Simulation summary

| crystal | symmetry | system | method | remark | result |
|---|---|---|---|---|---|
| Ga₂O₃ | Ia3̄ | fluorine at the oxygen position, 1 in 24 | WC | doubtful: it includes the strain energy of another functional's geometry | energy of substitution 0.52 eV |
| La₂O₃ | P3̄m1 | neutral lanthanum self-interstitial, under -1% of biaxial strain in the (0001) plane, 30-atom cell | DFT-PBEsol | - | largest host-atom relaxation distance 0.290 Å |